First-principles data

Compound  Symmetry  System  Theory  Result
TiNi6Si4  P-6m2  -  PBEsol  formation energy -0.67 eV per atom
Li5H4F  R-3m  -  HSE06  theoretical band gap 4.72 eV
Ga4PAsSb2  Amm2  -  r2SCAN  electron effective mass 0.05 electron masses
HfZrP2S2  Imm2  -  HSE06  density of states within about 0.2 eV of the Fermi level 0.119 states/eV per atom
Mg2CdZnO4  I-42m  +1.6% biaxial strain in the (001) plane  AM05  energy relative to the unstrained cell 1.045 meV/atom; mean in-plane stress, positive in tension 0.958 GPa
KNa5H4F2  Cm  -  PBEsol  mean electronic relative permittivity 2.712; long-wavelength refractive index (mean over directions) 1.647
Rb5LiO6 (rubidium lithium oxide)  Imm2  -  PBEsol  shear modulus (Hill average) 8.54 GPa; Young's modulus (Hill average) 22.95 GPa; highest zone-centre vibration of the computed cell 870.8 cm⁻¹; Poisson's ratio (Hill average) 0.344; longitudinal speed of sound in a polycrystal 3.176 km/s; transverse speed of sound in a polycrystal 1.547 km/s
La4TeSe3S2  Pm  -  HSE06+D3(BJ)  volume 30.8 Å³ per atom